DFT results

| Formula | Symmetry | Method | Result |
|---|---|---|---|
| Sr2YBiO6 | R-3 | HSE06 | calculated lowest direct bandgap 4.04 eV; calculated electronic band gap E_g with SOC included 4.00 eV; calculated min. direct gap (incl. SOC) 4.09 eV |
| La3IrAg2 | Cmmm | r2SCAN | mean atoms-in-molecules (AIM) charge on La 1.32 e; mean atoms-in-molecules (AIM) charge on Ir -1.92 e; mean atoms-in-molecules (AIM) charge on Ag -1.02 e |
| Zr5InSi3 | P63/mcm | r2SCAN | shear modulus G 46.8 GPa; elastic modulus (E) 125 GPa; Poisson's ratio ν 0.33; volumetric mass density 6.29 g/cm³; bulk modulus 125 GPa; universal anisotropy 0.33 |
| Sr2CeRhO6 | P21/c | r2SCAN | Curie temp. 41 K; magnetic transition temperature (MFA) 56 K; Weiss constant θ 56 K; total magnon bandwidth W_mag 65 meV; spin wave stiffness parameter D_sw 137 meV Å²; exchange stiffness parameter 0.39 pJ/m |